Computed values

r²SCAN run on LuPd (Pnma), spin-paired calculation finished: density = 11.26 g/cc, E_coh per atom = 5.16 eV per atom, density of states at the Fermi level = 0.59 per eV per atom
r²SCAN run on CsCoO2 (Cmcm) finished: density = 4.20 g/cc, signed distance to the hull of all other phases (positive above) = 21 meV/atom, E_coh per atom = 4.21 eV per atom
optB86b-vdW run on vacancy-ordered double perovskite Rb2PdBr6 (Fm-3m) finished: density = 4.56 g/cc, signed distance to the hull of all other phases (positive above) = -71 meV/atom
r²SCAN run on Hf3Au2 (P4/nmm) finished: density = 15.46 g/cc, signed distance to the hull of all other phases (positive above) = 27 meV/atom, E_coh per atom = 5.67 eV per atom, density of states at the Fermi level = 0.41 per eV per atom